Simulation summary

Formula  Space group  Theory  Remark  Result
AgRhCo intermetallic  No. 25  PET-OMat-S (machine-learned potential)  -  elastic Debye temperature 303.8 K
AlGaSe2Te  No. 160  HSE06+D3  doubtful  calculated band gap 0.88 eV